Task: estimate the r2SCAN+U result for RaMnO3 [P63/mmc].
Answer: formation enthalpy -2.5 eV atom⁻¹

Q: What does r2SCANh give for tetragonal La2V2O3Se2 [No. 139]?
A: The electronic band gap (r2SCANh hybrid meta-GGA) is 1.37 eV and the r²SCANh direct–fundamental gap difference is 0.80 eV.